alpha-quartz SiO2 (P3221), Ge on Si's site next to a vacancy of O, charge -1, spin 1/2, about C1 symmetry, nucleus: O with 1 Si at 1.57 Å and 1 Ge at 1.87 Å, 1.87 Å from the atom with the most spin
functional: PBEsol on HSE06 geometries
remark: a lower, rearranged state exists
¹⁷O hyperfine coupling (A_xx + A_yy + A_zz)/3: -144 MHz
¹⁷O dipolar hyperfine coupling T (A∥ = a_iso + 2T): -13.2 MHz
C_Q(¹⁷O): -4.85 MHz
Voronoi atomic spin population ρ: 0.100 electrons